Simulation summary

MgIn2S4 [Fd-3m], (100) surface
functional: r²SCAN
remark: may be polar
surface energy σ: 0.71 J m-2

(103)-oriented CuInSnSe$_{4}$ surface [I$\bar{4}$, tetragonal]
functional: r²SCAN
remark: may be polar
surface energy σ: 0.48 J m-2

(213)-oriented PdAu$_{3}$ surface [I4/mmm, tetragonal]
functional: RPBE
surface energy σ: 0.78 J m-2

(001)-oriented Ca$_{3}$Au$_{4}$Ga$_{4}$ surface [Immm, orthorhombic]
functional: r²SCAN
surface energy σ: 0.86 J m-2

(310)-oriented Zr$_{3}$P surface [P4$_{2}$/n, tetragonal]
functional: GGA-PBEsol
surface energy σ: 2.00 J m-2

(110)-oriented Co$_{2}$AlSn surface [Fm$\bar{3}$m, cubic]
functional: r²SCAN
surface energy σ: 1.44 J m-2

(110)-oriented β-NaFeO2-type lithium indium disulfide surface
functional: r²SCAN
surface energy σ: 0.56 J m-2

SrPd3O4 [Pm-3n], (100) surface
functional: r²SCAN
surface energy σ: 1.62 J m-2

(013)-oriented BeHf$_{6}$N$_{4}$ surface [Cmcm, orthorhombic]
functional: r²SCAN
surface energy σ: 2.13 J m-2

(021)-oriented ZrPdAl$_{2}$ surface [Cmcm, orthorhombic]
functional: r²SCAN
surface energy σ: 1.72 J m-2

(10$\bar{2}$)-oriented Na(O$_{2}$)$_{2}$ surface [P2/m, monoclinic]
functional: r²SCAN
surface energy σ: 0.30 J m-2

(100)-oriented PrScS$_{3}$ surface [Pnma, orthorhombic]
functional: r²SCAN
surface energy σ: 0.77 J m-2